Crystal & Space group & System & Theory & Remark & Result \\
\hline
tetragonal SrTiN2 & No. 129 & - & r²SCAN & - & E_form -1.61 eV per atom \\
tetragonal BaAcSb & No. 139 & - & r²SCAN+rVV10 & - & E_form -1.01 eV per atom \\
rhombohedral Ag3TeCl & No. 146 & - & r²SCAN with spin-orbit coupling & - & Rashba parameter at the VBM (r2SCAN) 0.27 eV Å; valley splitting Δ_v of the valence band edge at the r²SCAN level 0.000 meV \\
rhombohedral BiPdTe3 & No. 160 & - & PBE & - & average volume per atom 28.8 Å3/atom \\
monoclinic GaTeI & No. 14 & - & r²SCAN+rVV10 & without LO-TO splitting & highest-frequency Γ mode without LO–TO splitting 238 1/cm \\
cubic TbTl7 & No. 225 & - & r²SCAN & 4f moments left out & magnetic moment 0.00 Bohr magnetons per atom \\
CsCu4P2 & Cmmm & - & r²SCAN & - & current spin polarization (I_maj − I_min)/(I_maj + I_min) 0.0 % \\
RbIO3 & R3m & - & at 0 K, r²SCAN & - & maximum clamped Pockels coefficient r^S 8.15 pm/V; maximum clamped electro-optic figure of merit n³r 48.4 pm/V; maximum clamped n³r/ε (ε along the applied field) 6.61 pm/V \\
tetragonal LuHg2 & No. 139 & - & r²SCAN & - & E_form -0.34 eV per atom \\
Ca2MgSb2 & P-3m1 & - & r²SCAN+rVV10 & - & D_calc 3.81 g cm⁻³; cohesive energy of the solid 3.22 eV per atom \\
NaCaBiSe3 & C2/m & - & HSE06 & - & calculated band-gap energy 2.28 eV \\
triclinic Ba2Nb3VO12 & No. 1 & - & r²SCAN & - & maximum thickness-shear electromechanical coupling coefficient k² 9.9 %; maximum e31,f 1.29 C/m2; maximum energy harvesting figure of merit e31,f²/ε 8.6 GPa \\
cubic KTl2Bi & No. 225 & - & r²SCAN & - & magnetic moment 0.00 Bohr magnetons per atom \\
cubic HfSb & No. 198 & - & PBEsol & - & λ × mean-squared phonon energy 61 meV²; ω_log 13.2 meV \\
tetragonal Na7Te2F3 & No. 123 & - & r²SCAN & - & magnetic moment 0.00 Bohr magnetons per atom \\
Sr2CuCoO5 & I4mm & - & r²SCAN & the magnetic order is undecided & magnetic moment 0.22 Bohr magnetons per atom \\
rhombohedral IrTe6Cl3 & No. 167 & - & r²SCAN+D4 & - & magnetic moment 0.00 Bohr magnetons per atom \\
rhombohedral NbTeI & No. 160 & gap: G0W0, wavelength: 1064, thickness: 500 & an independent-particle absorption spectrum (r²SCAN+rVV10, shifted to G0W0's gap) & - & calculated absorption onset relative to the band gap 0.04 eV; polarization anisotropy of the absorption onset 0.00 eV \\
orthorhombic LiMgVO4 & No. 74 & - & r²SCAN & - & D_calc 3.48 g cm⁻³; energy above the convex hull of competing phases 8 meV per atom; cohesive energy of the solid 5.49 eV per atom \\
tetragonal Ag2Cu3AuI6 & No. 115 & - & optB86b-vdW & - & average volume per atom 28.3 Å3/atom \\
triclinic BaAl2TeI6 & No. 1 & compare: mixture & RPBE against the same mixture & - & E_RPBE(compound) − E_RPBE(competing-phase mixture) 0.0 meV per atom \\
rhombohedral Pd3Hg2O2 & No. 166 & - & r²SCAN & - & D_calc 10.01 g cm⁻³; energy above the convex hull of competing phases 71 meV per atom; cohesive energy of the solid 3.04 eV per atom; electronic DOS g(E_F) 0.34 per eV per atom \\
Hf4CuP & P4/mcc & - & r²SCAN+rVV10 & - & average volume per atom 17.9 Å3/atom \\
monoclinic WTeO5 & No. 4 & - & HSE06 & - & calculated band-gap energy 3.42 eV \\